Computed values

Q: What does PBEsol ΔSCF on r²SCAN+rVV10 geometries give for a surface O atom (bonded to H and Si, and to B of the adsorbate; donating an H bond to O; 0.1 Å below the adsorbate-free surface's top heavy atom) beside intact adsorbed BF3 on Si(100)(2×1) with 0.5 ML OH and 0.5 ML H paired on each dimer, with OH confined to one side of the row (surface coverage 0.85 nm⁻²) (remark: its lab check passed, but had no case like this)?
A: The O 1s XPS binding energy referred to the vacuum level of the surface before adsorption and calibrated to a single measured peak is 538.14 eV.

Q: What does HSE06 ΔSCF on r²SCAN+rVV10 geometries give for a surface O atom (bonded to H and 3 Al; 2.2 Å below the surface's top heavy atom; one of 7 alike) of α-Al2O3 with a hydroxylated (0001) facet carrying terminal OH at 5.1 nm⁻² and bridged OH at 5.1 nm⁻²?
A: The O 1s CEBE (vs. vacuum, calibrated to one measured line) is 539.08 eV and the O 1s relative binding energy (substrate line set to zero) is 2.59 eV.

Q: What does PBEsol ΔSCF on r²SCAN+rVV10 geometries give for a surface O atom (bonded to H and 2 Hf; donating an H bond to O; level with the adsorbate-free surface's top heavy atom) beside reacted MeOH (split into CH3O (on Hf) and H (on O)) on clean monoclinic HfO2(001) surface (surface coverage 0.95 nm⁻²) (remark: its lab check passed, but had no case like this; the surface is metastable, as it has a lower form; other products may be lower)?
A: The O 1s XPS binding energy referred to the vacuum level of the surface before adsorption and calibrated to a single measured peak is 537.45 eV and the O 1s relative binding energy (substrate line set to zero) is 1.27 eV.

Task: estimate the HSE06 ΔSCF on r²SCAN+rVV10 geometries result for a surface O atom (bonded to Si, and to Si of the adsorbate; 0.4 Å below the adsorbate-free surface's top heavy atom) beside the adsorbed product of the step O-Si(SiCl3)Cl2* + H2O → O-Si(SiCl3)Cl(OH)* + HCl (earlier: Si2Cl6 binds at O-H and loses Cl as HCl; SiCl3 = trichlorosilyl) on amorphous SiO2 with a surface OH density of 4.1 nm⁻² (surface coverage 0.69 nm⁻²) (remark: its lab check passed, but had no case like this; one small patch, and a learned potential made the glass; the surface is metastable, as it has a lower form; the product may have lower forms).
Answer: O 1s XPS binding energy referred to the vacuum level of the surface before adsorption and calibrated to a single measured peak 538.00 eV and O 1s relative binding energy (substrate line set to zero) -0.17 eV